First-principles data

* Al2AuZr (No. 123), mercury substituting for aluminum (HgAl), 1 in every 16 substituted: r²SCAN (remark: doubtful) substitution energy 1.0 eV
* Sc6SbSe5 (C2/m), Te substituting for Se (site 1 of 3), 1 in 20: PBEsol substitution energy 1.2 eV
* FeInCu2Se4 (No. 121), cadmium substituting for copper (CdCu), 1 in every 8 substituted: PBEsol substitution energy -0.5 eV
* indium(II) sulfide (No. 58), zinc substituting for sulfur (ZnS), 1 in every 16 substituted: HSE06 (remark: doubtful: it includes the strain energy of another functional's geometry) substitution energy 4.6 eV
* La4Pt3Ag (Pmm2), Zn substituting for Ag, 1 in 4: PET-MAD-S 1.6 (machine-learned potential) substitution energy -0.2 eV
* SnCu3 (No. 194), gold substituting for tin (AuSn), 1 in every 6 substituted: PBEsol (remark: doubtful) substitution energy 0.0 eV
* ordered Sn0.25Ge0.75 (No. 8), boron substituting for germanium (BGe) (site 10 of 12), 1 in every 36 substituted: optB88-vdW (remark: doubtful: it includes the strain energy of another functional's geometry) substitution energy 1.4 eV
* ordered RbSbS0.5Se1.5 (No. 1), bismuth substituting for selenium (BiSe) (site 2 of 3), 1 in every 12 substituted: SevenNet-0 (machine-learned potential) substitution energy 1.4 eV
* lithium titanium pyrophosphate (No. 4), silicon substituting for phosphorus (SiP) (site 2 of 2), 1 in every 8 substituted: PET-OMat-S (machine-learned potential) substitution energy -2.4 eV
* InZn3Au4 (No. 51), lead substituting for indium (PbIn), 1 in every 4 substituted: r²SCAN (remark: doubtful: it includes the strain energy of another functional's geometry) substitution energy 0.9 eV
* VAu3Se4 (No. 215), antimony substituting for selenium (Sb_Se), 1 in every 16 substituted: vdW-DF3-opt1 substitution energy 0.7 eV
* MnMgRb2F6 (No. 123), calcium substituting for magnesium (CaMg), 1 in every 4 substituted: r²SCAN (remark: not the ground state) substitution energy -0.9 eV